Computed values

| compound | symmetry | case | functional | remark | result |
|---|---|---|---|---|---|
| CHNH* dissociation to HCN* + H* on the Ti$_5$Si$_3$(0001) surface exposing both Si and Ti | - | - | r²SCAN+rVV10//rev-vdW-DF2 | not checked against measurements; run without spin, with rev-vdW-DF2's change with spin added; the program warned about an electronic state | ΔE$_r$ (each adsorbed species calculated separately) -1.82 eV |
| diamond-cubic Ge | Fd-3m | P on Ge's site next to P on Ge's site, at the measured lattice, charge 0, atom: P with 3 Ge at 2.33 to 2.35 Å and 1 P at 2.91 Å, part of the defect | PBEsol ΔSCF on r²SCAN geometries | such values missed their lab check, which had only other elements; one k-point can split like atoms by about 0.3 eV; less sure, as charge may have moved towards the hole | ΔE$_B$(P 2p) relative to P_Ge (q = +1) -1.15 eV |
| low-k organosilicate glass (SiCOH) with a 1:1 CH3:Si ratio (Si$_{22}$C$_{22}$O$_{33}$H$_{66}$ supercell) | - | one CH4 molecule, at rest in the deepest energy well of a single cell, centered 2.07 Å from the closest atom of the undisturbed matrix, with a closest H–H contact of 2.50 Å | r²SCAN+rVV10 | the glass is a bond-switching model | net molecular charge (Bader) 0.00 e; maximum bond length in the molecule 1.093 angstrom; max. atomic displ. (host atoms) 1.83 angstrom; host strain energy 0.03 eV |
| α-cristobalite SiO$_2$(101) with single silanols (one OH per surface Si) at 4.9 per nm² | - | reaction O-SiMe3* + Al2Me6 → O-Al2Me5* + SiMe4 (inhibitor's displacement; following O-H* + SiMe3(NMe2) → O-SiMe3* + HNMe2; the grafted Si is bonded to one O of the surface), surface cell area 1.63 nm² | rev-vdW-DF2//r²SCAN+rVV10 | not checked against measurements | adsorption energy prior to reaction, negative for binding -0.70 eV; overall reaction energy, from separated reactants to separated products -0.39 eV; overall reaction energy at the best site found, separated reactants to separated products -0.70 eV; E$_{rxn}$ with the gaseous product still adsorbed, relative to the separated reactants -0.85 eV; E$_{des}$ of the gaseous product 0.46 eV |
| CH$_2$C(NH$_2$)NH$_2$ on Ni/Si-terminated NiSi(111) | - | - | optB88-vdW//rev-vdW-DF2 | the same calculation in rev-vdW-DF2 missed its lab check | adsorption energy ΔE$_{ads}$ (exothermic negative) -2.18 eV; formation energy relative to CH$_4$(g), NH$_3$(g) and H$_2$(g) 0.99 eV |
| TiI4/C54-TiSi2(111) (Si-terminated) | - | - | rev-vdW-DF2 | some starts fell apart, so it may be short-lived | change in zero-point energy upon adsorption 0 eV; net adsorbate charge (Bader partitioning of the electron density) -0.37 e; work-function difference between the surface with and without the adsorbate, one adsorbate per 1.36 nm² 0.27 eV; maximum harmonic vibrational wavenumber of the adsorbate 248 cm-1 |
| amorphous oxide with a metal composition of In:Ga:Zn = 5:1:6 | - | Zn atom (bonded to 4 O; 3.36 Å from the defect) at interstitial H (charge +1; as a hydroxyl; nearest metals Zn at 2.4 Å, Zn at 2.6 Å, In at 2.7 Å, In at 2.9 Å and Zn at 3.0 Å) | LAK on r²SCAN geometries | such values missed their lab check; a learned potential made the glass | ⁶⁷Zn quadrupolar coupling constant C_Q 28.1 MHz |
| CH3NH2 adsorbed on Si-terminated hexagonal MoSi2(10-11) | - | - | rev-vdW-DF2 | this method missed its lab check | adsorption energy ΔE$_{ads}$ (exothermic negative) -1.29 eV; formation energy relative to CH$_4$(g), NH$_3$(g) and H$_2$(g) -0.25 eV |
| the reaction AlH3(N(CH3)3)* → AlH3* + N(CH3)3* on Al-terminated θ-CuAl2(001) precovered with 2.2 acac per nm² | - | 1.83 nm² cell, acac: acetylacetonate | RPBE//rev-vdW-DF2 | the layer has a lower arrangement that the search missed; the surface itself rearranges; the layer rearranges into a higher form than its reference, and a lower one may exist; only an estimate, as no saddle converged | transition-state energy referenced to the vapour-phase reactant 0.92 eV |
| OsAl | #221 | B in an interstitial position (B$_{i}$), p(B$_2$H$_6$) = p(H$_2$) = 1 bar, assuming no compound formation | r²SCAN+rVV10 on rescaled r²SCAN geometries | not checked against measurements; beyond the dilute limit, so only a formal value | log₁₀ solubility of B (B/host atomic ratio) at 400 °C -1.6; log₁₀ solubility of B (B/host atomic ratio) at 800 °C 1.0 |
| amorphous oxide with a metal composition of In:Ga:Zn = 2:1:1 | - | In atom (bonded to 5 O at 2.05 to 2.38 Å), defect-free, melt-quenched sample 2 | LAK on r²SCAN geometries | such values missed their lab check, which had only other elements; a learned potential made the glass | indium-115 quadrupolar coupling C_Q 147 MHz |
| decomposition of surface-bound BF$_2$ to surface-bound BF and fluorine adatom on Mo(321) | - | - | rev-vdW-DF2 | this method missed its lab check | E$_{TS}$ − E$_{IS}$, with the adsorbed reactant as initial state 0.11 eV |
| V_O near the Al$_2$O$_3$/Ge(001) interface | - | 3.4 Å into amorphous Al$_2$O$_3$ from interface 2, the lower (001) face of Ge against Al$_2$O$_3$, site bonded to 3 Al | HISS | one site in one model; shallow levels aren't counted; a nearby site is lower; a lower state of another sort isn't counted; includes a wider rearrangement of the stack; a lower structure may be missing | most stable charge state over the full Ge bandgap 2 e |
| the reaction cyclo[C(CH2CH3)(O)CCCHCH]* + O* → cyclo[C(CH2CH3)(O)CCCCH]* + OH* on Ru(10-15) | - | - | optB88-vdW//rev-vdW-DF2 | not checked against measurements | ΔE$_r$ (each adsorbed species calculated separately) 0.50 eV |
| reaction Ti(CH3CH(CH2)CH3)I3* + H* → TiI3* + CH3CH(CH3)CH3* on Al-terminated γ-TiAl(110) | - | - | RPBE//rev-vdW-DF2 | this method puts whole depositions too far uphill | ΔE$_r$ (each adsorbed species calculated separately) -0.76 eV |
| β-Si$_3$N$_4$ | - | Ge substituting for N (Ge$_{N}$), at the N site with 3 Si neighbors (average distance 1.73 Å), spin moment 1 μB in the 0 charge state and 0 μB in the -1 charge state, with the -1 charge state in a metastable structure | DD-r²SCAN + one-dimensional multiphonon theory with HSE06 coupling | one charge is never the lowest (negative U); depends on where the coupling is taken; such values missed their lab check badly, and real capture can be far faster | direct NMP electron capture cross section, 300 K, charge state 0 7e-21 cm² |
| m-ZrO$_2$ (001) slab in vacuum (P21/c, 6 cation layers) | - | both surfaces substituted, each with 1 × (3 O → 2 N) per 27 Å² | HSE06 on r²SCAN+rVV10 geometries | not checked against measurements | γ$_{surf}$ (mean of both faces, relative to the crystal and free NH3 and H2O at 0 K) 4.45 J m-2; relative energy ΔE with the bulk m-phase (P21/c) and isolated NH$_3$ and H$_2$O at 0 K as reference states 1241.3 meV per cation; energy to replace 3 O of the bare film with 2 N, using NH$_3$ and producing H$_2$O (negative if favored) 4.975 eV; absolute difference in E$_{vac}$ between the top and bottom surfaces 0.00 eV; ionisation energy change ΔIE from the bare film (bulk band-edge reference, two-face average) 0.29 eV |
| cation-deficient wurtzite ZnO with 4.17% of cation sites vacant to compensate Al on 8.33% of cation sites | - | zero stress, one Zn$_{42}$Al$_4$O$_{48}$ special quasirandom structure (SQS) | r2SCAN | not checked against measurements | lattice parameter a 3.225 angstrom; c 5.168 angstrom |
| gaseous ScCl3(NHMe2) | - | name: trichloro(dimethylamine)scandium | binary-encounter-Bethe (BEB) theory on Hartree-Fock orbitals with an ωB97M-V threshold | not checked against measurements; Hartree-Fock's electronic state may differ from DFT's | maximum total electron-impact ionization cross section 19.6 Å²; electron impact energy at maximum σ$_{ion}$ 74 eV |
| bimolecular gas-phase addition step H2O + WOF4 → W(OH)2F4 | - | - | ωB97M-V//ωB97X-D3(BJ) (ωB97X-V for some structures) | not checked against measurements | ΔH‡ (298 K, singlet path, vs. separated reactants) 66.7 kJ/mol |
| the aqueous cleavage of the Si-F bond of Si(OSiH3)(OH)2-F (a cluster model of fluorinated SiO2) by water | - | 3 further explicit waters, in pure water, associative path | ωB97M-V/C-PCM//B3LYP-D4 | this method missed its lab check | Gibbs free energy barrier at 25 °C (largest rise from the reactants or any preceding minimum) 78.2 kJ/mol; log10(k$_{Eyring}$/s⁻¹) per bond at 25 °C in pure water -0.9 |
| isolated Fe⁰–W⁰ atom pair | - | most stable electronic state found, E = 0 for the dissociated atoms | scalar-relativistic CCSD(T) | not checked against measurements; lacks spin-orbit coupling, which matters here; less sure, as one determinant describes the pair poorly | energy relative to the separated atoms at R = 1.1 Å 71.69 eV; energy relative to the separated atoms at R = 1.5 Å 5.219 eV |
| oxygen at the Σ13 (320)[001] symmetric tilt boundary of face-centered cubic Cu | - | most stable interstitial site, solute coverage of 1 atom per 0.69 nm² | r2SCAN | this method missed its lab check | ΔE$_{seg}$ from a bulk Cu interstitial site (negative = attractive) -1.14 eV |
| isolated Be⁰–Zn⁰ atom pair | - | most stable electronic state found, E = 0 for the dissociated atoms | scalar-relativistic CCSD(T) | not checked against measurements | energy relative to the separated atoms at R = 0.35 Å 682.0 eV; energy relative to the separated atoms at R = 0.4 Å 492.6 eV; energy relative to the separated atoms at R = 0.45 Å 365.6 eV; energy relative to the separated atoms at R = 0.5 Å 274.6 eV; energy relative to the separated atoms at R = 0.6 Å 156.3 eV; energy relative to the separated atoms at R = 0.7 Å 91.35 eV |
| TiCp2 adsorbed on Al-terminated Al3Ti(110) | - | - | RPBE//rev-vdW-DF2 | the same calculation in rev-vdW-DF2 missed its lab check; a bond is so stretched that an adsorbate may be little more than its pieces; some starts fell apart, so it may be short-lived | formation energy E$_f$ with respect to solid titanium and gaseous CH$_4$ and H$_2$ 12.20 eV |
| a shorted capacitor of tetragonal (P4mm) PbTiO3 (001) between V(001) electrodes | - | 17 cation planes thick, ending in TiO2, bcc V strained to fit the film, abrupt single-domain model | r²SCAN+rVV10 | not checked against measurements; the electrode is strained by up to 7.9%; sensitive to the k-mesh; carriers spilled into the film in r2SCAN+rVV10, so barriers and fields reflect a pinned band edge, not the interface | D-field in the middle of the film 87.3 μC cm⁻² |
| the gas-phase reaction Al(CH3CH(CH2)CH3)2(iPr-amd) → AlH(CH3CH(CH2)CH3)(iPr-amd) + CH3C(CH2)CH3 | - | iPr-amd: N,N'-diisopropylacetamidinate | transition-state theory on ωB97M(2)//PBE0-D3(BJ) with Lindemann falloff | the same calculation in ωB97M-V missed its lab check on main-group rates | log10 k (s⁻¹) at 300 °C in 100 Pa N$_2$ -4.8 |
| bare Ir(111) | - | Cl atom (bonded to 3 Ir of the surface) of adsorbed atomic Cl, coverage 0.98 per nm² | PBEsol ΔSCF on r²SCAN+rVV10 geometries | not checked against measurements | ΔBE(Cl 2p3/2) vs. Cl bonded to H in HCl(g) (adsorbate-free surface work function Φ added) -2.78 eV |
| a-Ta$_2$O$_5$ with an OH site density of 4.7 sites/nm² | - | tetrakis(ethylmethylamido)hafnium adsorbed, lateral cell area 1.27 nm², under 10 Pa of gas | transition-state theory on optB88-vdW//r²SCAN+rVV10 | not checked against measurements; crowded by its periodic images; one patch of a glass that a learned potential made; the slab has a lower form | log₁₀ of the equilibrium fractional surface coverage of the undissociated molecule at 250 °C, reactions excluded 0.0 |
| process HNSi(g) + e⁻ → SiN(g) + H⁺(g) + 2e⁻ | - | parent molecule: iminosilylene | CCSD(T)//ωB97X-D3(BJ) | not checked against measurements | E$_{th}$ (thermochemical, 0 K) 19.11 eV |
| gas-phase ion-pair formation e⁻ + Ru(acac)2(CO)2 → Ru(acac)(CO)2⁺ + acac⁻ + e⁻ | - | acac: acetylacetonato | B2GP-PLYP-D3(BJ)//ωB97X-D3(BJ) | not checked against measurements | E$_{th}$ (thermochemical, 0 K) 8.14 eV |
| the gas-phase ion-pair formation e⁻ + AsMe2(SMe) → AsMe2⁺ + SMe⁻ + e⁻ | - | - | B2GP-PLYP-D3(BJ)//ωB97X-D3(BJ) | not checked against measurements | E$_{th}$ (thermochemical, 0 K) 8.69 eV |